Calculated properties

According to hybrid DFT (HSE06), a Sb_Sn center in a sheet of SnSe (1 in 18) (remark: doubtful) has a cell spin magnetic moment of 1 μB and a largest atomic spin magnetic moment of 0.252 μB. At the MS1 level, a V_Ag (q = 0) center in AgRuCa2O6 (R3, no. 146) (40-atom cell) shows a cell spin magnetic moment of 3 μB and a largest atomic spin magnetic moment of 1.370 μB. At the DFT-PBEsol level, a neutral Ga vacancy (site 1 of 3) in Sr3Ga3N5 (P-1) (44-atom cell) (remark: doubtful: the moment doesn't fit the electron count, so bands are partly filled on this k-mesh) shows a cell spin magnetic moment of 2.856 μB and a largest atomic spin magnetic moment of 0.523 μB. At the DFT (r2SCAN) level, a V_O (q = 0) center (site 1 of 4) in beta-HgB4O7 (48-atom cell) (remark: doubtful) shows a cell spin magnetic moment of 0.376 μB and a largest atomic spin magnetic moment of 0.397 μB.